{"formula": "monoclinic Hf5ZrN6", "sg": "P2/m", "case": "uniaxial strain ε = +1% along [010]", "xc": "r²SCAN+rVV10", "density of states within about 0.4 eV of the Fermi level [states/eV per atom]": 0.294}
{"formula": "tetragonal PbSiC2", "sg": "P-4m2", "xc": "PBEsol", "formation energy [eV/atom]": 0.73}
{"formula": "kesterite-type Cu2ZnSnS4", "xc": "revPBE+D3(BJ)", "calculated band gap [eV]": 0.38}
{"formula": "trigonal Si2CGe", "sg": "P3m1", "case": "uniaxial strain ε = -0.75% along [0001]", "xc": "GFN1-xTB (tight binding)", "calculated band gap [eV]": 0.00}
{"formula": "C40 MoSi2", "lab value": "MoSi2 (I4/mmm): Young's modulus = 407 GPa (ceramic, 5% porosity); MoSi2 (tetragonal, I4/mmm): shear modulus = 166.5 GPa (sample density 6.041 g/cm3, about 97% dense)", "xc": "BLYP", "shear modulus (Hill average) [GPa]": 120.6, "Young's modulus (Hill average) [GPa]": 291.7, "elastic constant C11 [GPa]": 319.4, "elastic constant C12 [GPa]": 57.07, "elastic constant C13 [GPa]": 105.2, "elastic constant C33 [GPa]": 337.9}
{"formula": "Li2PdAl", "sg": "F-43m", "xc": "revPBE", "density of states within about 0.2 eV of the Fermi level [states/eV per atom]": 0.379, "mean Fermi velocity [10⁵ m/s]": 8.393}
{"formula": "WMo2", "sg": "Fmmm", "xc": "vdW-DF-cx", "calculated band gap [eV]": 0.00}
{"formula": "tetragonal Mn2Co3Ni3", "sg": "P-4m2", "xc": "TPSS", "density of states within about 0.2 eV of the Fermi level [states/eV per atom]": 1.295, "spin polarisation near the Fermi level [%]": 6.99, "largest spin moment on one atom [μB]": 2.984}
{"formula": "tetragonal SnMgO2", "sg": "P4mm", "xc": "LDA", "lowest optical phonon at the zone centre (negative if imaginary) [cm⁻¹]": 202.3}
{"formula": "HfCo6Ge3Si3", "sg": "P-6m2", "xc": "MACE-MPA-0 (machine-learned potential)", "bulk modulus [GPa]": 199}
{"formula": "tetragonal ScSi2NbO8", "sg": "I-4m2", "xc": "MACE-MPA-0+D3(BJ) (machine-learned potential)", "elastic constant C44 [GPa]": 83.44, "Poisson's ratio (Hill average)": 0.311, "longitudinal speed of sound in a polycrystal [km/s]": 8.902, "transverse speed of sound in a polycrystal [km/s]": 4.662, "elastic Debye temperature [K]": 705.4}
{"formula": "orthorhombic SrCa", "sg": "Pmma", "xc": "PBEsol", "density of states within about 0.2 eV of the Fermi level [states/eV per atom]": 1.242, "mean Fermi velocity [10⁵ m/s]": 2.323, "shear modulus (Hill average) [GPa]": 8.40, "Young's modulus (Hill average) [GPa]": 21.18, "Poisson's ratio (Hill average)": 0.260, "longitudinal speed of sound in a polycrystal [km/s]": 3.363}
{"formula": "rhombohedral Al7P4As3", "sg": "R3m", "xc": "PBE", "density [g/cm³]": 2.902, "mean distance to the nearest neighbour [Å]": 2.404, "lattice constant a [Å]": 3.960, "lattice constant c [Å]": 67.93, "mean distance from the Al site to its 4 nearest neighbours [Å]": 2.426}
{"formula": "monoclinic SiMo4Ge7", "sg": "Pm", "case": "(001) plane strained biaxially by +1%", "xc": "PBEsol", "volume [Å³/atom]": 15.5}
{"formula": "Mg3ZnTe4", "sg": "R-3m", "xc": "r2SCAN", "remark": "doubtful: it includes the strain energy of another functional's geometry", "formation energy [eV/atom]": -0.77}
{"formula": "wurtzite GaN", "sg": "P63mc", "case": "+2% uniaxial strain along [1-100]", "xc": "LDA", "lowest optical phonon at the zone centre (negative if imaginary) [cm⁻¹]": 135.5}
{"formula": "hexagonal Pd2Ge", "sg": "P6_3/mmc", "lab value": "Pd2Ge (Fe2P type, P-62m): density = 10.69 g/cm³ (X-ray density)", "xc": "PBEsol", "density [g/cm³]": 10.82, "mean distance to the nearest neighbour [Å]": 2.569, "lattice constant a [Å]": 4.269, "lattice constant c [Å]": 5.555, "mean distance from the Pd site to its first shell of neighbours [Å]": 2.758}
{"formula": "triclinic Mg4SnGeSi2N8", "sg": "P1", "case": "uniaxial strain ε = +1.5% along [100]", "xc": "PBE", "volume [Å³/atom]": 12.0}
{"formula": "tetragonal Hg3ZnTe4", "sg": "P-4m2", "xc": "HSE06", "calculated smallest direct gap [eV]": 0.247}
{"formula": "cubic BN", "sg": "Fm-3m", "xc": "PBE", "remark": "doubtful: it includes the strain energy of another functional's geometry", "energy relative to the P63/mmc structure [meV/atom]": 1811}
{"formula": "L12-ordered Fe3Pd", "xc": "r²SCAN+rVV10", "density of states within about 0.2 eV of the Fermi level [states/eV per atom]": 0.957, "spin polarisation near the Fermi level [%]": -74.25, "largest spin moment on one atom [μB]": 2.958}
{"formula": "trigonal HgCd3S2Se2", "sg": "P3m1", "case": "(0001) plane strained biaxially by +3%", "xc": "SevenNet-l3i5+D3(BJ) (machine-learned potential)", "energy relative to the unstrained cell [meV/atom]": 11.51, "mean in-plane stress, positive in tension [GPa]": 2.232}
{"formula": "ScInN2", "sg": "R-3m", "case": "-2.4% biaxial strain in the (0001) plane", "xc": "PBEsol", "lattice constant a [Å]": 3.168, "lattice constant c [Å]": 15.75, "density [g/cm³]": 6.831, "mean distance to the nearest neighbour [Å]": 2.233, "shortest distance from In to its first shell of neighbours [Å]": 2.291, "longest distance from In to its first shell of neighbours [Å]": 2.291}
{"formula": "Ta2HfC3", "sg": "I4/mmm", "xc": "PBEsol", "elastic constant C33 [GPa]": 715.3, "elastic constant C44 [GPa]": 188.3, "Drude plasma energy (mean over directions) [eV]": 6.795, "Drude plasma energy (in the basal plane) [eV]": 6.659, "Drude plasma energy (along c) [eV]": 7.059, "resistivity times mean free path, ρλ (mean over directions) [10⁻¹⁶ Ω m²]": 9.107}